{"compound": "gray selenium (Se)", "system": "-3.6% biaxial strain in the (10-10) plane", "method": "PBE+D3(BJ)", "lowest optical phonon at the zone centre (negative if imaginary) [cm⁻¹]": 131.5}
{"compound": "AlGa3O6", "space_group": "Cm", "method": "GGA-PBE", "volume [Å³/atom]": 11}
{"compound": "Be9V6Mn6Cu8", "space_group": "Fm-3m, no. 225", "method": "GGA-PBE", "magnetic moment [μB/atom]": 0.4}
{"compound": "Cd2HgS2Se", "space_group": "P3m1, no. 156", "method": "PBE+D3(BJ)", "formation energy [eV/atom]": -0.5}